At the r2SCAN level, Y₃AgCd₃Ga₂ (#189) shows an absorption of a small sphere in water (400 to 700 nm) of 15 μm²/μm³ and an absorption of a small sphere in water (700 to 1350 nm) of 6.5 μm²/μm³.
According to r2SCAN, Sr₂ZnInO₅ (#36) has a volume of 13.6 Å³ per atom.
According to r2SCAN, Cu₂InSe₂S (#9) has a plasma frequency of 2.60 eV, a rms Fermi velocity of 3.44 ×10⁵ m/s, a resistivity times mean free path of 26.9 ×10⁻¹⁶ Ω m², a lowest plasma frequency of 2.20 eV, a highest plasma frequency of 3.05 eV and a resistivity times mean free path along best axis of 19.9 ×10⁻¹⁶ Ω m².
At the r2SCAN level, LaSc2Zr (P4/mmm) shows an absorption of a small sphere in water (400 to 700 nm) of 18 μm²/μm³ and an absorption of a small sphere in water (700 to 1350 nm) of 4.8 μm²/μm³.